Q: What does DFT-PBEsol give for MnIrCoAl [P4/nmm]?
A: The magnetic moment is 1.04 Bohr magnetons per atom.

Task: estimate the DFT (r2SCAN) result for Ba3Mn2FeO9 [P3m1].
Answer: magnetic moment 0.27 Bohr magnetons per atom

Q: What does hybrid DFT (HSE06) give for SrNi3O4 [P4/mmm]?
A: The magnetic moment is 0.00 Bohr magnetons per atom.

Q: What does DFT (r2SCAN) give for Sr₂NiTaO₆ [Fm3̄m] (antiferromagnetic order between adjacent (001) planes)?
A: The magnetic moment is 0.00 Bohr magnetons per atom.

Task: estimate the DFT-PBEsol result for V₆NiGe [Pm3̄].
Answer: magnetic moment 0.21 Bohr magnetons per atom

Q: What does DFT (r2SCAN) give for ZnMn2SnO6 [R3] (spins alternating (0001) planes)?
A: The magnetic moment is 0.20 Bohr magnetons per atom.

Q: What does DFT (r2SCAN) give for V₂Bi₅O₁₂ [C2/m] (antiferromagnetic order between adjacent (110) planes)?
A: The magnetic moment is 0.05 Bohr magnetons per atom.

Q: What does DFT-PBEsol give for MnSn₂ (manganese distannide) [I4/mcm] (spin spiral, turn angle 120°)?
A: The magnetic moment is 0.00 Bohr magnetons per atom.

Q: What does TASK give for MgMnSe₂ [P4̄m2] ((001) biaxial strain, ε = -1%)?
A: The magnetic moment is 1.25 Bohr magnetons per atom.

Task: estimate the hybrid DFT (HSE06) result for Gd₂Zn₂In [P4/mbm] (in the Gd₂Cu₂In lattice).
Answer: magnetic moment 3.05 Bohr magnetons per atom

Task: estimate the DFT (LDA) result for MnCo₃Fe₂Ni₂ [P4̄m2] (in the MnCo₃Pt₂Ni₂ lattice).
Answer: magnetic moment 1.62 Bohr magnetons per atom

Task: estimate the optPBE-vdW result for SrCrO₂ [P4/mmm].
Answer: magnetic moment 0.00 Bohr magnetons per atom

Q: What does DFT-PBEsol give for Fe2Co7Pt3 [Cm] (-2% biaxial strain in the (001) plane)?
A: The magnetic moment is 1.48 Bohr magnetons per atom.

Q: What does TASK give for C8H32B6CrO2 [P21/c] (at 3 GPa) (remark: not the ground state; doubtful: the run may have ended in a false, metastable or unconverged electronic or spin state)?
A: The magnetic moment is 0.04 Bohr magnetons per atom.

Q: What does hybrid DFT (HSE06) give for IrMn₃Ag₂ [Pm] ((001) biaxial strain, ε = -3%)?
A: The magnetic moment is 0.70 Bohr magnetons per atom.

Q: What does HISS give for MgVF₆ [Cm]?
A: The magnetic moment is 0.12 Bohr magnetons per atom.